Simulation summary

| Compound | Symmetry | Case | observed | Method | Remark | Result |
|---|---|---|---|---|---|---|
| ordered MgI1.25Br0.75 | Cm, #8 | - | - | r²SCAN+D3(BJ) | - | formation energy -1.62 eV/atom |
| In2CTe(11-20) slab | R3m, #160 | 7.9 Å thick layer | - | PBEsol | - | electron affinity 4.20 eV |
| ordered Sn0.5Ge0.5 | Pmma, #51 | - | - | PET-OMAD-S (machine-learned potential) | - | formation energy 0.05 eV/atom |
| Nb2Ti3CN4 | Cm, #8 | neutral N vacancy (site 3 of 4), relative to the pure elements, supercell of 30 atoms | - | WC | doubtful: it includes the strain energy of another functional's geometry | formation energy 3.03 eV |
| HgZn3S4 | Cm | (010) surface, 3.9 Å film | - | LAK | - | electron affinity 3.44 eV |
| GeSi2(100) slab | C2/m, #12 | film thickness: 11.7 Å, termination: H | - | PBEsol | - | distance between the film's outermost nuclei other than H 9.679 Å; shortest distance between two atoms other than H 2.345 Å |
| niobium disulphide | P6_3/mmc, #194 | 2D sheet, 2 monolayers | - | LDA | - | density of states within about 0.2 eV of the Fermi level 0.823 states/eV per atom |
| ZrTiN2 | R-3m | V substituting for Ti, 14.3% V | - | PBEsol | - | lattice constant a 3.102 Å; lattice constant c 15.11 Å; mean distance from the doped site to its 6 nearest neighbours 2.145 Å; change in volume per atom -0.556 % |
| Sc2GeSiO7 | Cm, #8 | N substitutional on O (site 3 of 5), doped with 4.76% nitrogen | - | r2SCAN | - | net spin moment of the cell 1 μB; largest spin moment on one atom 0.580 μB |
| orthorhombic ZnGeN2 | Pna21 | (010) surface, 9.7 Å film | - | PBEsol | doubtful: it includes the strain energy of another functional's geometry | surface energy 1.78 J/m2 |
| Ru2CoNi3Al6 | Cmmm | - | - | r²SCAN+rVV10 | - | density of states within about 0.4 eV of the Fermi level 0.375 states/eV per atom |
| Ga2AlBNP3 | Pm, #6 | - | - | r²SCAN+D3(BJ) | - | formation energy -0.47 eV/atom |
| Hf2S3Se | Cm | sheet, 3 layers | - | LDA | doubtful | ionization energy 6.13 eV |
| MoGeSi(001) slab | Cmcm, #63 | 9.3 Å thick layer | - | r2SCAN | doubtful: it includes the strain energy of another functional's geometry | surface energy 2.00 J/m2 |
| Ag3Ni | Pm-3m, #221 | - | - | rSCAN | doubtful: it includes the strain energy of another functional's geometry | energy of mixing from Ni and Ag in the Fm-3m structure 213.3 meV/atom |
| Ga4AsSb3 | R3m | - | - | PBEsol | - | lattice constant a 4.248 Å; lattice constant c 41.60 Å |
| rock-salt lead(II) selenide(001) slab | Fm-3m, #225 | 12.5 Å thick layer | - | r2SCAN | - | mean distance to the nearest neighbour 2.855 Å; distance between the film's outermost nuclei 9.120 Å; shortest distance between two atoms 2.845 Å |
| WSeTe | - | 2D sheet | - | PBEsol | doubtful | electron affinity 3.19 eV |
| Hf2SiGe3N8 | Cm | - | - | PBE0@PBE | - | calculated band gap 3.05 eV |
| chromium metal | - | (001)-oriented film, approximately 10 Å thick, with Ni on the outermost Cr sites | - | PBEsol | doubtful | density of states within about 0.2 eV of the Fermi level 1.228 states/eV per atom; spin polarisation near the Fermi level 17.57 %; largest spin moment on one atom 1.153 μB |
| NbC | F-43m | (110) surface, 8.6 Å film | NbC (Fm-3m): work function 4.02 eV (298 K) | rSCAN | - | work function 4.08 eV |
| CdI2-type hafnium disulphide | - | - | band gap 1.96 eV | HSE06 | - | calculated band gap 1.61 eV |
| TiSi2 | Immm | (010) surface, 11.9 Å film | - | RPBE | doubtful: it includes the strain energy of another functional's geometry | surface energy 1.63 J/m2 |
| niobium phosphide(11-20) slab | P-6m2, #187 | 9.9 Å thick layer | - | PBEsol | - | surface energy 2.63 J/m2 |
| CoFe4 | I4/mmm, #139 | - | - | PBEsol | doubtful | density of states within about 0.2 eV of the Fermi level 0.623 states/eV per atom |
| SnHfS2Se2 | P2/m, #10 | - | - | PBE+D3(BJ) | - | volume 23.5 Å³/atom |
| tetragonal barium plumbate(100) slab | - | 9.0 Å thick layer | - | PBEsol | - | electron affinity 5.55 eV |
| Pb2Pd(101) slab | I4/mcm, #140 | 8.9 Å thick layer | - | PET-OMAD-S (machine-learned potential) | - | surface energy 0.55 J/m2 |
| Al3CuPt(11-20) slab | P3m1, #156 | 6.4 Å thick layer | - | PBE | - | work function 4.60 eV |
| Au | Fm-3m | - | - | LDA | doubtful | density of states within about 0.4 eV of the Fermi level 0.278 states/eV per atom |
| TaZrC2 | P-3m1, #164 | - | - | PBEsol | - | density of states within about 0.4 eV of the Fermi level 0.252 states/eV per atom |
| antifluorite potassium chloroplatinate(110) slab | - | 10.3 Å thick layer | - | BLYP | doubtful: it includes the strain energy of another functional's geometry | surface energy 0.11 J/m2 |